Simulation summary

| formula | system | method | result |
|---|---|---|---|
| Ge(100)-(2×1), with one H on each dimer atom | reaction Ge-H* + Ti(OiPr)4 → Ge-Ti(OiPr)3* + iPrOH (ligand exchange on a hydrogen-ended surface), 1.28 nm² cell | r2SCAN+rVV10 | zero-point correction to the adsorption energy before reaction 0.00 eV; zero-point correction to the reaction energy (from the separated reactants to the separated products) 0.10 eV |
| bare Mo(110) | reaction CCTBA → CO* + C11H10Co2O5* (dissociative adsorption), 1.12 nm² cell | r2SCAN+rVV10 | zero-point correction to the adsorption energy before reaction -0.13 eV; zero-point correction to the reaction energy (from the separated reactants to the product) -0.13 eV |